Crystal, Space group, Case, Functional, Remark, Result
4H-SiC, -, "phosphorus at the carbon position complexed with chlorine at the carbon position (P_{C}–Cl_{C}), energetically preferred configuration in each charge state", r2SCAN, the pair may not be bound; its two charges lie on unlike sites or axes; not checked against measurements, transition level above valence band (+1/0) 2.04 eV; pressure coefficient of the transition level's height above the valence band (+1/0) 5 meV/GPa; pressure coefficient of the transition level's depth below the conduction band (+1/0) -3 meV/GPa
HfZrO4, Pc, "Ta on Hf's site next to a vacancy of Zr, an ordered alloy, in its lowest form at each charge", r2SCAN, its two charges lie on unlike sites or axes; not checked against measurements, transition level above valence band (-1/-3) 0.95 eV; pressure coefficient of the transition level's height above the valence band (-1/-3) 15 meV/GPa; pressure coefficient of the transition level's depth below the conduction band (-1/-3) -2 meV/GPa
monoclinic HfO2, "P21/c, No. 14", "interstitial hydrogen atom complexed with titanium at the hafnium position (H_{i}–Ti_{Hf}), total magnetization (μB): 1 for q = -2, 2 for q = -3", HSE06, the pair isn't bound at some charges, transition level above valence band (-2/-3) 5.51 eV; transition level below conduction band (-2/-3) 0.21 eV
alpha-Al2O3, -, "aluminum monovacancy complexed with zinc at the aluminum position (V_{Al}–Zn_{Al}), energetically preferred configuration in each charge state", DD-r2SCAN, the spin is unsure; not checked against measurements, transition level above valence band (-1/-2) 2.89 eV; pressure coefficient of the transition level's height above the valence band (-1/-2) 6 meV/GPa; pressure coefficient of the transition level's depth below the conduction band (-1/-2) 44 meV/GPa
zircon-type HfSiO4, -, iridium at the silicon position (Ir_{Si}), HSE06, "spin-orbit coupling matters here, and is left out; less sure for a partly filled d or f shell; the host's gap may be too narrow", transition level above valence band (-1/-2) 5.06 eV; transition level below conduction band (-1/-2) 2.18 eV; transition level above valence band (-2/-4) 5.41 eV; transition level below conduction band (-2/-4) 1.83 eV
C-type La2O3, -, interstitial tantalum atom (Ta_{i}), G0W0@r2SCAN + r2SCAN relaxation energies, "a lower state may be missing; spin-orbit coupling matters here, and is left out; less sure for a partly filled d or f shell; r2SCAN misplaces the host's 4f levels; a charge may not be stable; the host's gap may be too narrow; a doubtful quasiparticle; not converged with the cell's size; not checked against measurements", transition level above valence band (0/-1) 4.69 eV